DFT results

According to DFT (PBEsol), Ir7RhNi2 (P3m1) (+1.5% uniaxial strain along [0001]) has an energy relative to the unstrained cell of 3.732 meV/atom and a uniaxial stress, positive in tension of 5.925 GPa. At the PET-MAD-S 1.6 (machine-learned potential) level, KTlAu2I4 (I222, orthorhombic) (-3.6% equibiaxial strain in (010), other strain components zero) shows an energy relative to the unstrained cell of 9.271 meV/atom and a mean in-plane stress, positive in tension of -1.178 GPa.